Calculated properties

* K2In2SnO6 in C2/m: r2SCAN magnetic moment 0.00 μB/atom
* ilmenite CdSnO3 in R-3: r²SCAN+U magnetic moment 0.00 μB/atom
* YRhAl in Pnma, No. 62: r2SCAN magnetic moment 0.00 μB/atom
* Hf$_{2}$Zr$_{2}$N$_{3}$ in C2/m, No. 12: r2SCAN magnetic moment 0.00 μB/atom
* CsCl-type YS: r2SCAN magnetic moment 0.35 μB/atom
* Tb$_{4}$C$_{2}$N in R$\bar{3}$m, No. 166: r2SCAN (remark: 4f moments left out) magnetic moment 0.00 μB/atom
* HfCoGe in Pnma, No. 62: r2SCAN magnetic moment 0.31 μB/atom
* AlB2-type MgB$_{2}$ in P6/mmm, No. 191: r2SCAN magnetic moment 0.00 μB/atom
* calcio-olivine (Ca$_{2}$SiO$_{4}$): PBE0 magnetic moment 0.00 μB/atom
* ZnO: B3LYP magnetic moment 0.00 μB/atom [expt.: ZnO (P63mc): saturation moment per atom 0.0045 μB (298 K, defect-induced, 480 nm sputtered oxygen-tuned film; thicker films diamagnetic, SQUID magnetometry)]
* Co2RuAl in Fm-3m: r2SCAN magnetic moment 1.19 μB/atom
* Ca$_{3}$IrSi$_{3}$ in Cmcm, No. 63: r2SCAN magnetic moment 0.00 μB/atom
* Fe$_{4}$AlGe in F$\bar{4}$3m, No. 216: r2SCAN magnetic moment 1.71 μB/atom
* Nb$_{4}$C$_{3}$ in C2/m, No. 12: r2SCAN magnetic moment 0.00 μB/atom
* Ti$_{3}$C$_{2}$As in P6$_{3}$/mmc, No. 194: r2SCAN magnetic moment 0.00 μB/atom
* Sr$_{2}$CdO$_{2}$Cl$_{2}$ in C2/m, No. 12: HSEsol magnetic moment 0.00 μB/atom
* La$_{2}$ZnO$_{4}$ in P4$_{2}$/ncm, No. 138: r2SCAN magnetic moment 0.00 μB/atom
* La$_{4}$O$_{4}$S$_{3}$ in Amm2, No. 38: r2SCAN magnetic moment 0.00 μB/atom
* NbTe4Br in C2/c: HSE06 magnetic moment 0.00 μB/atom
* YNi4Ge2 in P42/mnm: r2SCAN magnetic moment 0.00 μB/atom
* V$_{4}$O$_{5}$F$_{7}$ in P1, No. 1: r²SCAN+U (remark: the magnetic order is undecided) magnetic moment 0.19 μB/atom
* NbMn2Ni9 in P4/mmm: r2SCAN (remark: the magnetic order is undecided) magnetic moment 0.94 μB/atom
* Cs$_{4}$RuO$_{5}$ in C2, No. 5: r2SCAN magnetic moment 0.00 μB/atom
* LaScSi3 in Cmcm: r2SCAN magnetic moment 0.00 μB/atom
* GaSiO$_{3}$ in P$\bar{3}$1m, No. 162: r²SCANh magnetic moment 0.00 μB/atom
* Sb$_{2}$TeS$_{2}$ in R3m, No. 160: HSE06+D3 magnetic moment 0.00 μB/atom
* V$_{8}$O in C2/m, No. 12: r²SCAN+rVV10 magnetic moment 0.00 μB/atom
* ZrW$_{2}$O$_{8}$ in C2/c, No. 15: r²SCAN+rVV10 magnetic moment 0.00 μB/atom
* MgAg$_{6}$Sn in P4/mmm, No. 123: r²SCAN+rVV10 magnetic moment 0.00 μB/atom
* Zr$_{4}$InSn$_{7}$ in I$\bar{4}$m2, No. 119: r2SCAN magnetic moment 0.00 μB/atom
* ilmenite-type CaSnO$_{3}$: rev-vdW-DF2 magnetic moment 0.00 μB/atom
* BiGa$_{2}$S$_{4}$ in P4/nnc, No. 126: HSEsol magnetic moment 0.00 μB/atom